Computed values

With r2SCAN+rVV10//rev-vdW-DF2, we obtain for dissociation of adsorbed CH4 into CH3* and H* on Si-terminated NbSi2(10-12) (remark: not checked against measurements) a ΔE_rxn (species adsorbed separately) of -0.58 eV.
Calculations on the surface reaction TiH(CH3)Cl2_ads + H_ads → Ti(CH3)Cl2_ads + H2_ads on Al-terminated Al3Ti(110) with optB88-vdW//rev-vdW-DF2 (remark: this method puts whole depositions too far uphill) yield a ΔE_rxn (species adsorbed separately) of 0.64 eV.
Calculations on the reaction IMe → C5H7N2* + H* (by C-H scission; IMe = 1,3-dimethylimidazol-2-ylidene) on bare (110) face of tungsten (1.13 nm² cell) with r2SCAN+rVV10 (remark: not checked against measurements) yield an energy of the adsorbed products relative to the separated reactants, with surface annealing of -4.50 eV.
Calculations on the CCHCHCCCH2CH2CO* fragmentation step giving CH2CH2CCCHCHC* + CO* on an Ir(211) slab with rev-vdW-DF2 (remark: not checked against measurements) yield a ΔE_rxn (species adsorbed separately) of -0.70 eV.
Calculations on the bond scission of adsorbed SiH2N(CH3)2 that gives SiHN(CH3)2* and H* on molybdenum (111) with r2SCAN+rVV10//rev-vdW-DF2 (remark: not checked against measurements) yield a ΔE_rxn (species adsorbed separately) of -0.20 eV.
With optB88-vdW//rev-vdW-DF2, we obtain for the surface reaction Cu(CH3C(O)CHC(CH2)O)_ads → Cu_ads + CH3C(O)CHC(CH2)O_ads on Cu(111) (remark: this method puts whole depositions too far uphill) a ΔE_rxn (species adsorbed separately) of 0.44 eV.
With optB88-vdW//rev-vdW-DF2, we obtain for the dissociation of adsorbed Rh(acac)3 into adsorbed Rh(acac)2 and adsorbed acac on Rh(111) (acac: acetylacetonate) (remark: this method puts whole depositions too far uphill) a ΔE_rxn (species adsorbed separately) of -1.12 eV.
Calculations on the reaction Ru(CO)3(tmm·H)* + H2 → Ru(CO)2(tmm·H)(H2)* + CO on amorphous SiO2 (4.1 OH per nm²) with Ru(tmm)(CO)3 chemisorbed as O-Ru(CO)3(tmm·H)* via H transfer from O-H* to the tmm ligand (1.45 nm² cell) with optB88-vdW//r2SCAN+rVV10 (remark: not checked against measurements; one patch of a glass that a learned potential made; the slab has a lower form) yield a reaction energy with the products still adsorbed, referenced to the separated reactants of 0.94 eV, a ΔE_rxn (separated reactants → separated products) of 1.14 eV and an energy required to desorb the gaseous product of 0.20 eV.
Calculations on the reaction BuSH → SBu* + H* (by S-H scission, on the surface's metal atoms; BuSH = butanethiol) on bare TiN(100) (1.16 nm² cell) with RPBE//r2SCAN+rVV10 (remark: not checked against measurements) yield a reaction energy with the products still adsorbed, referenced to the separated reactants of 0.09 eV.
With RPBE//rev-vdW-DF2, we obtain for the surface reaction MoO2Cl2(ads) + SiH3(ads) → MoO2Cl(ads) + SiH3Cl(ads) on Si-terminated Mo5Si3(110) (remark: this method puts whole depositions too far uphill) a ΔE_rxn (species adsorbed separately) of -0.13 eV.
Calculations on the surface reaction AlH2_ads → AlH_ads + H_ads on IrAl(110), Al/Ir termination with rev-vdW-DF2 (remark: this method puts whole depositions too far uphill; a bond is so stretched that an adsorbate may be little more than its pieces) yield a ΔE_rxn (species adsorbed separately) of -0.08 eV.
Calculations on the reaction NH3* + Cl* → NH2* + HCl* on Al/Co-terminated CoAl(110) with optB88-vdW//rev-vdW-DF2 (remark: not checked against measurements) yield a ΔE_rxn (species adsorbed separately) of 1.52 eV.